First-principles data

Ba3P4 in Fdd2
functional: r2SCAN+rVV10
heat capacity per unit mass at constant volume and 298 K: 0.304 J/g·K

Ti4O5 in No. 87
functional: r2SCAN+U
heat capacity per unit mass at constant volume and 298 K: 0.637 J/g·K

Bi2OS2 in No. 12
functional: r2SCAN+rVV10
heat capacity per unit mass at constant volume and 298 K: 0.226 J/g·K

Ba3GaO4F in No. 140
functional: r2SCAN
heat capacity per unit mass at constant volume and 298 K: 0.346 J/g·K

CdPtF6 in No. 148
functional: r2SCAN
heat capacity per unit mass at constant volume and 298 K: 0.392 J/g·K

LaBN2 in No. 2
functional: r2SCAN
heat capacity per unit mass at constant volume and 298 K: 0.354 J/g·K

cotunnite-type SrH2 in No. 62
functional: r2SCAN
heat capacity per unit mass at constant volume and 298 K: 0.461 J/g·K

Sr2ZnO3 in No. 15
functional: r2SCAN
heat capacity per unit mass at constant volume and 298 K: 0.447 J/g·K

ZnInMoO4 in Imma
functional: r2SCAN+U
heat capacity per unit mass at constant volume and 298 K: 0.404 J/g·K

X1-La2SiO5
functional: r2SCAN
heat capacity per unit mass at constant volume and 298 K: 0.388 J/g·K

In2VO5 in No. 33
functional: r2SCAN+U
heat capacity per unit mass at constant volume and 298 K: 0.429 J/g·K

CuAuGa2O4 in No. 187
functional: r2SCAN
heat capacity per unit mass at constant volume and 298 K: 0.336 J/g·K

Ag2MnCr2S6 in C2/m
functional: r2SCAN
heat capacity per unit mass at constant volume and 298 K: 0.430 J/g·K

YAgTe2O8 in No. 82
functional: r2SCAN
heat capacity per unit mass at constant volume and 298 K: 0.402 J/g·K

Na2SO4-III
functional: r2SCAN
heat capacity per unit mass at constant volume and 298 K: 0.866 J/g·K

half-Heusler NbCoGe
functional: r2SCAN
heat capacity per unit mass at constant volume and 298 K: 0.302 J/g·K

SrMnPF in No. 129
functional: r2SCAN
heat capacity per unit mass at constant volume and 298 K: 0.473 J/g·K

Tb2Ti2O5S2 in No. 139
functional: r2SCAN
heat capacity per unit mass at constant volume and 298 K: 0.399 J/g·K

CaCrF4 in No. 140
functional: r2SCAN+U
heat capacity per unit mass at constant volume and 298 K: 0.763 J/g·K

BaAlSi5O2N7 in No. 1
functional: r2SCAN
heat capacity per unit mass at constant volume and 298 K: 0.536 J/g·K

Cu4ZrTe4 in No. 121
functional: r2SCAN+rVV10
heat capacity per unit mass at constant volume and 298 K: 0.252 J/g·K

LaBiO3 in R3c
functional: r2SCAN
heat capacity per unit mass at constant volume and 298 K: 0.273 J/g·K

YCuTe2 in P3m1
functional: r2SCAN+rVV10
heat capacity per unit mass at constant volume and 298 K: 0.237 J/g·K

Mg3Se2S in No. 71
functional: r2SCAN
heat capacity per unit mass at constant volume and 298 K: 0.529 J/g·K

Sm3AgSiS7 in No. 173
functional: r2SCAN
heat capacity per unit mass at constant volume and 298 K: 0.332 J/g·K

BaCaVO(PO4)2 in No. 14
functional: r2SCAN+U
heat capacity per unit mass at constant volume and 298 K: 0.548 J/g·K

RhO(OH) in Pmn21
functional: r2SCAN
heat capacity per unit mass at constant volume and 298 K: 0.395 J/g·K

C6H4N10S2Zn in No. 15
functional: r2SCAN+rVV10
heat capacity per unit mass at constant volume and 298 K: 0.823 J/g·K

FrBaSbS4 in No. 11
functional: r2SCAN+rVV10
heat capacity per unit mass at constant volume and 298 K: 0.267 J/g·K

Al2TeSe2 in No. 109
functional: r2SCAN+rVV10
heat capacity per unit mass at constant volume and 298 K: 0.332 J/g·K

MgZnTe2 in P3m1
functional: r2SCAN+rVV10
heat capacity per unit mass at constant volume and 298 K: 0.275 J/g·K

BiZn2SbO6 in R3
functional: r2SCAN
heat capacity per unit mass at constant volume and 298 K: 0.356 J/g·K